{"formula": "hexagonal intermetallic Ru3Ir2", "sg": "P-6m2, hexagonal", "xc": "r²SCAN", "cell length a [Å]": 2.717, "c-axis length [Å]": 21.56}
{"formula": "monoclinic intermetallic Ni2Cu", "sg": "C2/c, monoclinic", "case": "(001) surface plane, 6.1-Å-thick slab", "xc": "GGA-PBEsol", "specific surface energy [J m-2]": 2.0}
{"formula": "ilmenite-type magnesium metagermanate", "sg": "R-3, rhombohedral", "case": "(10-11) surface plane, 16.4-Å-thick slab", "xc": "SCAN", "remark": "doubtful: it includes the strain energy of another functional's geometry", "specific surface energy [J m-2]": 1.9}
{"formula": "monoclinic ordered GaP0.75As0.25", "sg": "Cc, monoclinic", "case": "Te incorporated on the P sublattice (site 1 of 3), substitution level 1/12", "xc": "r²SCAN", "theoretical largest gap near E_F [eV]": 1.250, "theoretical energy gap between occupied and unoccupied states [eV]": 0.000, "measured": "GaP0.75As0.25 (alloy, F-43m): band gap = 2.12 eV (300 K, indirect, single-crystal epitaxial film, optical measurement)"}